{"compound": "wurtzite Al₀.₇₅Sc₀.₂₅N:Si with 6.25% cation-site substitution and 2.08% of cation sites vacant for charge compensation", "system": "(0001) thin film under -1% biaxial strain, one quasirandom Al₃₂Sc₁₂Si₃N₄₈ supercell, monodomain state", "method": "PBEsol", "remark": "the same calculation in r2SCAN+rVV10 missed its lab check", "clamped-film piezoelectric coefficient d33,f along the film normal [pm/V]": 8.50}